Relaxed structures from a DFT study of the reaction PHC(CH3)3* → PH2* + CH2C(CH3)2(g) (β-hydride elimination; the group's β H atom goes to the P atom that bore the alkyl) at the two atoms of one dimer (Si-PHC(CH3)3 and Si-H) on otherwise H-covered Si(001)-2×1

They can include metastable forms and reference structures, such as a clean host or a free molecule. Learned potentials proposed many of the starting structures, and made any amorphous part.

A slab (C4H57PSi112), relaxed in r2SCAN+rVV10 with the first 64 atoms held:
174
Lattice="15.3748 0 0 0 15.3748 0 0 0 27.5" pbc="T T F"
H 1.922 0.789 6
H 5.766 0.789 6
H 9.609 0.789 6
H 13.453 0.789 6
H 1.922 3.055 6
H 5.766 3.055 6
H 9.609 3.055 6
H 13.453 3.055 6
H 1.922 4.633 6
H 5.766 4.633 6
H 9.609 4.633 6
H 13.453 4.633 6
H 1.922 6.899 6
H 5.766 6.899 6
H 9.609 6.899 6
H 13.453 6.899 6
H 1.922 8.476 6
H 5.766 8.476 6
H 9.609 8.476 6
H 13.453 8.476 6
H 1.922 10.742 6
H 5.766 10.742 6
H 9.609 10.742 6
H 13.453 10.742 6
H 1.922 12.32 6
H 5.766 12.32 6
H 9.609 12.32 6
H 13.453 12.32 6
H 1.922 14.586 6
H 5.766 14.586 6
H 9.609 14.586 6
H 13.453 14.586 6
Si 1.922 1.922 6.968
Si 5.766 1.922 6.968
Si 9.609 1.922 6.968
Si 13.453 1.922 6.968
Si 1.922 5.766 6.968
Si 5.766 5.766 6.968
Si 9.609 5.766 6.968
Si 13.453 5.766 6.968
Si 1.922 9.609 6.968
Si 5.766 9.609 6.968
Si 9.609 9.609 6.968
Si 13.453 9.609 6.968
Si 1.922 13.453 6.968
Si 5.766 13.453 6.968
Si 9.609 13.453 6.968
Si 13.453 13.453 6.968
Si 0 1.922 8.327
Si 3.844 1.922 8.327
Si 7.687 1.922 8.327
Si 11.531 1.922 8.327
Si 0 5.766 8.327
Si 3.844 5.766 8.327
Si 7.687 5.766 8.327
Si 11.531 5.766 8.327
Si 0 9.609 8.327
Si 3.844 9.609 8.327
Si 7.687 9.609 8.327
Si 11.531 9.609 8.327
Si 0 13.453 8.327
Si 3.844 13.453 8.327
Si 7.687 13.453 8.327
Si 11.531 13.453 8.327
Si 3.878 0 9.685
Si 7.655 0 9.685
Si 11.564 0 9.683
Si 15.343 0 9.684
Si 3.88 3.844 9.686
Si 7.651 3.844 9.685
Si 11.558 3.843 9.682
Si 15.343 3.842 9.679
Si 3.88 7.687 9.687
Si 7.653 7.688 9.687
Si 11.559 7.687 9.685
Si 15.343 7.688 9.682
Si 3.881 11.53 9.686
Si 7.653 11.531 9.685
Si 11.562 11.532 9.681
Si 15.345 11.533 9.68
Si 1.923 -0.001 10.959
Si 9.61 0.001 10.959
Si 1.922 3.841 10.954
Si 9.603 3.847 10.96
Si 1.922 7.687 10.957
Si 9.605 7.688 10.965
Si 1.924 11.533 10.955
Si 9.608 11.532 10.956
Si 5.766 0 11.129
Si 13.454 0 11.124
Si 5.767 3.849 11.135
Si 13.453 3.835 11.112
Si 5.768 7.686 11.136
Si 13.452 7.688 11.118
Si 5.768 11.524 11.136
Si 13.454 11.54 11.112
Si 1.923 1.922 12.274
Si 9.61 1.923 12.273
Si 1.918 5.761 12.268
Si 9.596 5.767 12.284
Si 1.922 9.612 12.27
Si 9.606 9.614 12.276
Si 1.924 13.452 12.275
Si 9.611 13.453 12.273
Si 5.767 1.923 12.532
Si 13.453 1.921 12.523
Si 5.77 5.77 12.548
Si 13.451 5.754 12.502
Si 5.773 9.602 12.549
Si 13.453 9.621 12.504
Si 5.768 13.451 12.531
Si 13.453 13.453 12.524
Si 0.095 5.754 13.748
Si 11.432 5.753 13.744
Si 0.097 9.62 13.748
Si 11.434 9.624 13.749
Si 0.108 1.921 13.765
Si 3.734 1.923 13.771
Si 7.8 1.921 13.769
Si 11.424 1.921 13.765
Si 3.724 5.765 13.77
Si 7.799 5.774 13.809
Si 3.727 9.606 13.774
Si 7.811 9.604 13.795
Si 7.801 13.45 13.769
Si 0.109 13.453 13.765
Si 3.735 13.45 13.771
Si 11.424 13.451 13.767
Si 10.865 7.687 14.942
Si 0.716 -0.001 14.985
Si 3.124 -0.001 14.988
Si 10.817 -0.001 14.985
Si 0.71 3.844 14.984
Si 3.119 3.844 14.99
Si 8.416 3.837 14.997
Si 10.824 3.845 14.984
Si 0.668 7.687 14.954
Si 3.063 7.684 14.966
Si 8.462 7.697 15.033
Si 0.712 11.529 14.984
Si 3.12 11.529 14.991
Si 8.415 11.536 15
Si 10.823 11.53 14.992
Si 8.409 15.373 14.986
H 5.857 6.485 16.233
H 11.41 7.681 16.333
H 5.728 9.07 16.347
H 0.179 -0.001 16.379
H 3.657 0 16.383
H 7.875 -0.001 16.381
H 11.354 0.001 16.378
H 0.17 3.848 16.376
H 3.653 3.847 16.385
H 7.898 3.813 16.397
H 11.365 3.851 16.376
H 0.142 7.687 16.352
H 3.511 7.677 16.382
H 0.171 11.525 16.376
H 3.653 11.529 16.387
H 11.368 11.527 16.381
H 7.883 11.558 16.394
C 5.934 6.471 17.325
P 8.348 7.982 17.272
C 5.802 8.992 17.437
H 6.511 5.589 17.609
H 8.85 6.683 17.57
H 4.922 6.358 17.726
H 4.784 8.957 17.835
H 6.281 9.901 17.809
C 6.579 7.745 17.861
C 6.647 7.68 19.39
H 7.217 6.812 19.728
H 5.634 7.595 19.797
H 7.107 8.576 19.809

A slab (H49PSi112), relaxed in r2SCAN+rVV10 with the first 64 atoms held:
162
Lattice="15.3748 0 0 0 15.3748 0 0 0 27.5" pbc="T T F"
H 1.922 0.789 6
H 5.766 0.789 6
H 9.609 0.789 6
H 13.453 0.789 6
H 1.922 3.055 6
H 5.766 3.055 6
H 9.609 3.055 6
H 13.453 3.055 6
H 1.922 4.633 6
H 5.766 4.633 6
H 9.609 4.633 6
H 13.453 4.633 6
H 1.922 6.899 6
H 5.766 6.899 6
H 9.609 6.899 6
H 13.453 6.899 6
H 1.922 8.476 6
H 5.766 8.476 6
H 9.609 8.476 6
H 13.453 8.476 6
H 1.922 10.742 6
H 5.766 10.742 6
H 9.609 10.742 6
H 13.453 10.742 6
H 1.922 12.32 6
H 5.766 12.32 6
H 9.609 12.32 6
H 13.453 12.32 6
H 1.922 14.586 6
H 5.766 14.586 6
H 9.609 14.586 6
H 13.453 14.586 6
Si 1.922 1.922 6.968
Si 5.766 1.922 6.968
Si 9.609 1.922 6.968
Si 13.453 1.922 6.968
Si 1.922 5.766 6.968
Si 5.766 5.766 6.968
Si 9.609 5.766 6.968
Si 13.453 5.766 6.968
Si 1.922 9.609 6.968
Si 5.766 9.609 6.968
Si 9.609 9.609 6.968
Si 13.453 9.609 6.968
Si 1.922 13.453 6.968
Si 5.766 13.453 6.968
Si 9.609 13.453 6.968
Si 13.453 13.453 6.968
Si 0 1.922 8.327
Si 3.844 1.922 8.327
Si 7.687 1.922 8.327
Si 11.531 1.922 8.327
Si 0 5.766 8.327
Si 3.844 5.766 8.327
Si 7.687 5.766 8.327
Si 11.531 5.766 8.327
Si 0 9.609 8.327
Si 3.844 9.609 8.327
Si 7.687 9.609 8.327
Si 11.531 9.609 8.327
Si 0 13.453 8.327
Si 3.844 13.453 8.327
Si 7.687 13.453 8.327
Si 11.531 13.453 8.327
Si 3.876 0 9.684
Si 7.654 0 9.684
Si 11.564 0 9.684
Si 15.341 0 9.684
Si 3.876 3.844 9.684
Si 7.654 3.844 9.684
Si 11.564 3.843 9.684
Si 15.342 3.844 9.684
Si 3.875 7.687 9.684
Si 7.654 7.687 9.684
Si 11.565 7.687 9.684
Si 15.342 7.687 9.684
Si 3.876 11.531 9.684
Si 7.654 11.531 9.684
Si 11.564 11.531 9.684
Si 15.342 11.531 9.684
Si 1.922 0 10.958
Si 9.609 0 10.959
Si 1.922 3.844 10.959
Si 9.61 3.843 10.957
Si 1.922 7.687 10.959
Si 9.61 7.687 10.956
Si 1.922 11.531 10.959
Si 9.61 11.531 10.957
Si 5.765 0 11.126
Si 13.452 0 11.127
Si 5.765 3.844 11.125
Si 13.453 3.843 11.125
Si 5.764 7.687 11.125
Si 13.453 7.687 11.126
Si 5.765 11.531 11.125
Si 13.453 11.532 11.125
Si 1.922 1.922 12.274
Si 9.609 1.923 12.274
Si 1.923 5.766 12.276
Si 9.612 5.766 12.272
Si 1.923 9.609 12.275
Si 9.612 9.608 12.272
Si 1.922 13.453 12.274
Si 9.609 13.452 12.274
Si 5.764 1.922 12.527
Si 13.453 1.922 12.528
Si 5.762 5.766 12.526
Si 13.454 5.765 12.527
Si 5.762 9.609 12.526
Si 13.454 9.61 12.527
Si 5.764 13.453 12.527
Si 13.452 13.453 12.528
Si 0.109 1.922 13.767
Si 3.734 1.922 13.768
Si 7.795 1.923 13.768
Si 11.421 1.922 13.768
Si 0.11 5.765 13.767
Si 3.734 5.767 13.772
Si 7.796 5.769 13.758
Si 11.424 5.766 13.767
Si 0.109 9.609 13.767
Si 3.734 9.607 13.771
Si 7.795 9.606 13.758
Si 11.424 9.609 13.767
Si 0.109 13.452 13.768
Si 3.734 13.453 13.768
Si 7.795 13.452 13.767
Si 11.421 13.453 13.768
Si 0.717 0 14.987
Si 3.126 0 14.987
Si 8.404 0 14.987
Si 10.812 0 14.987
Si 0.718 3.844 14.987
Si 3.126 3.844 14.989
Si 8.403 3.848 14.984
Si 10.812 3.845 14.987
Si 0.717 7.687 14.986
Si 3.125 7.688 14.994
Si 8.399 7.688 14.987
Si 10.81 7.687 14.983
Si 0.718 11.53 14.987
Si 3.127 11.531 14.988
Si 8.403 11.527 14.983
Si 10.811 11.529 14.987
H 0.182 0 16.381
H 3.661 0.001 16.381
H 7.869 -0.001 16.381
H 11.347 0.001 16.381
H 0.181 3.844 16.381
H 3.661 3.842 16.382
H 7.868 3.848 16.378
H 11.344 3.846 16.382
H 0.178 7.687 16.379
H 3.653 7.688 16.389
H 11.33 7.688 16.383
H 0.182 11.53 16.381
H 3.662 11.532 16.382
H 7.867 11.527 16.377
H 11.344 11.529 16.382
P 7.385 7.69 17.015
H 8.176 8.745 17.548
H 8.209 6.673 17.57
